Calculated properties

amorphous SiO₂ with 4.1×10¹⁴ OH/cm², reaction O-[C3H9Si]* + Ru(EtCp)(NC4H4) → O-Ru(NC4H4)* + [C3H9Si]EtCp (Ru(EtCp)(NC4H4) = (ethylcyclopentadienyl)(pyrrolyl)ruthenium) at a full inhibitor layer of (dimethylamino)trimethylsilane (bound by SiMe3(NMe2) + H* → SiC3H9* + C2H7N; 2.8 per nm²), less one molecule per cell,, 1.45 nm² cell, gas at 10 Pa / transition-state theory on ωB97M-V//r2SCAN+rVV10 (remark: not checked against measurements; a higher saddle may lie on the way; from a constrained structure, not a true saddle; one patch of a glass that a learned potential made; the slab has a lower form; with estimated vibrations) / log10 of the net rate per site in s⁻¹ at 150 °C, ignoring competing reactions: -40.0 / log10 of the net rate per site in s⁻¹ at 250 °C, ignoring competing reactions: -32.5 / log10 of the net rate per site in s⁻¹ at 350 °C, ignoring competing reactions: -27.6